Computed values

Q: What does DFT-r2SCAN give for Hf6N5 (C2/m)?
A: The unscreened Drude plasma energy is 4.05 eV, the smallest eigenvalue of the unscreened plasma frequency tensor is 3.54 eV, the energy of the lowest plasmon mode is 19.20 eV, the localised surface plasmon Q factor (−ε1/ε2) for 633 nm light is 0.38, the solar-weighted absorptance of an optically thick sample is 35 % and the visible light transmittance of a 10 nm film is 19 %.

Q: What does DFT-r2SCAN give for Sc2CuSi3 (Fmmm)?
A: The unscreened Drude plasma energy is 3.18 eV, the smallest eigenvalue of the unscreened plasma frequency tensor is 2.91 eV, the energy of the lowest plasmon mode is 16.37 eV, the solar-weighted absorptance of an optically thick sample is 47 %, the visible light transmittance of a 10 nm film is 21 % and the bandwidth of hyperbolic dispersion is 0.00 eV.

Q: What does DFT-r2SCAN give for YPd8In2 (C2/m)?
A: The unscreened Drude plasma energy is 4.01 eV, the smallest eigenvalue of the unscreened plasma frequency tensor is 3.69 eV, the localised surface plasmon Q factor (−ε1/ε2) for 633 nm light is 0.26, the solar-weighted absorptance of an optically thick sample is 38 %, the visible light transmittance of a 10 nm film is 27 % and the bandwidth of hyperbolic dispersion is 0.00 eV.

Q: What does DFT-r2SCAN give for Pd5PtAl2 (Pbam)?
A: The unscreened Drude plasma energy is 4.81 eV, the smallest eigenvalue of the unscreened plasma frequency tensor is 4.72 eV, the solar-weighted absorptance of an optically thick sample is 38 %, the visible light transmittance of a 10 nm film is 15 %, the bandwidth of hyperbolic dispersion is 0.00 eV and the mean imaginary dielectric constant ε₂ due to interband transitions at wavelengths of 800 to 2500 nm is 26.

Q: What does DFT-r2SCAN give for HfRhPdPt (Pmmm)?
A: The unscreened Drude plasma energy is 4.38 eV, the smallest eigenvalue of the unscreened plasma frequency tensor is 4.20 eV, the energy of the lowest plasmon mode is 9.71 eV, the solar-weighted absorptance of an optically thick sample is 46 %, the visible light transmittance of a 10 nm film is 15 % and the bandwidth of hyperbolic dispersion is 0.00 eV.

Q: What does DFT-r2SCAN give for DyRu3B2 (P6/mmm)?
A: The unscreened Drude plasma energy is 4.55 eV, the smallest eigenvalue of the unscreened plasma frequency tensor is 3.96 eV, the localised surface plasmon Q factor (−ε1/ε2) for 633 nm light is 0.29, the solar-weighted absorptance of an optically thick sample is 38 %, the visible light transmittance of a 10 nm film is 33 % and the mean imaginary dielectric constant ε₂ due to interband transitions at wavelengths of 800 to 2500 nm is 44.

Q: What does DFT-r2SCAN give for Ti8Mo2Ir (C2/m)?
A: The unscreened Drude plasma energy is 2.99 eV, the smallest eigenvalue of the unscreened plasma frequency tensor is 2.77 eV, the energy of the lowest plasmon mode is 10.69 eV, the solar-weighted absorptance of an optically thick sample is 40 %, the visible light transmittance of a 10 nm film is 19 % and the bandwidth of hyperbolic dispersion is 0.00 eV.

Task: estimate the DFT-r2SCAN result for Sc5PdGa2 (I4/mcm).
Answer: unscreened Drude plasma energy 1.77 eV, smallest eigenvalue of the unscreened plasma frequency tensor 1.54 eV, energy of the lowest plasmon mode 13.67 eV, localised surface plasmon Q factor (−ε1/ε2) for 633 nm light 0.40, solar-weighted absorptance of an optically thick sample 43 % and visible light transmittance of a 10 nm film 39 %

Q: What does DFT-r2SCAN give for HfIr6Ga5 (Immm)?
A: The unscreened Drude plasma energy is 4.69 eV, the smallest eigenvalue of the unscreened plasma frequency tensor is 3.33 eV, the energy of the lowest plasmon mode is 20.12 eV, the solar-weighted absorptance of an optically thick sample is 46 %, the visible light transmittance of a 10 nm film is 28 % and the bandwidth of hyperbolic dispersion is 0.00 eV.

Q: What does DFT-r2SCAN give for Y3Mg2Ir3Zn (Amm2)?
A: The unscreened Drude plasma energy is 3.33 eV, the smallest eigenvalue of the unscreened plasma frequency tensor is 3.11 eV, the energy of the lowest plasmon mode is 13.72 eV, the localised surface plasmon Q factor (−ε1/ε2) for 633 nm light is 0.12, the solar-weighted absorptance of an optically thick sample is 40 % and the visible light transmittance of a 10 nm film is 21 %.

Task: estimate the DFT-r2SCAN result for MgRhCuZn (F-43m).
Answer: unscreened Drude plasma energy 6.78 eV, energy of the lowest plasmon mode 13.40 eV, localised surface plasmon Q factor (−ε1/ε2) for 633 nm light 0.73, solar-weighted absorptance of an optically thick sample 32 %, visible light transmittance of a 10 nm film 38 % and mean imaginary dielectric constant ε₂ due to interband transitions at wavelengths of 800 to 2500 nm 19

Task: estimate the r2SCAN+rVV10 result for CaLa3Sb4 (Pm-3m).
Answer: unscreened Drude plasma energy 2.67 eV, energy of the lowest plasmon mode 13.65 eV, solar-weighted absorptance of an optically thick sample 64 %, visible light transmittance of a 10 nm film 50 % and mean imaginary dielectric constant ε₂ due to interband transitions at wavelengths of 800 to 2500 nm 11

Q: What does DFT-r2SCAN give for Hf4PtN2 (Cmcm)?
A: The unscreened Drude plasma energy is 3.69 eV, the smallest eigenvalue of the unscreened plasma frequency tensor is 2.26 eV, the energy of the lowest plasmon mode is 16.75 eV, the solar-weighted absorptance of an optically thick sample is 46 %, the visible light transmittance of a 10 nm film is 33 % and the bandwidth of hyperbolic dispersion is 0.11 eV.

Task: estimate the DFT-r2SCAN result for Hf3Zr3AuSb2 (P-62m).
Answer: unscreened Drude plasma energy 3.03 eV, smallest eigenvalue of the unscreened plasma frequency tensor 1.47 eV, energy of the lowest plasmon mode 16.42 eV, solar-weighted absorptance of an optically thick sample 45 %, visible light transmittance of a 10 nm film 23 % and bandwidth of hyperbolic dispersion 0.00 eV

Task: estimate the DFT-r2SCAN result for ordered Ni3Ga0.5Al0.5 (P4/mmm).
Answer: unscreened Drude plasma energy 4.12 eV, smallest eigenvalue of the unscreened plasma frequency tensor 3.97 eV, energy of the lowest plasmon mode 18.73 eV, localised surface plasmon Q factor (−ε1/ε2) for 633 nm light 0.52, solar-weighted absorptance of an optically thick sample 33 % and visible light transmittance of a 10 nm film 19 %

Q: What does r2SCAN+rVV10 give for SrAu2Sb2 (P4/nmm)?
A: The unscreened Drude plasma energy is 4.47 eV, the smallest eigenvalue of the unscreened plasma frequency tensor is 2.95 eV, the energy of the lowest plasmon mode is 11.81 eV, the solar-weighted absorptance of an optically thick sample is 47 %, the visible light transmittance of a 10 nm film is 26 % and the bandwidth of hyperbolic dispersion is 0.00 eV.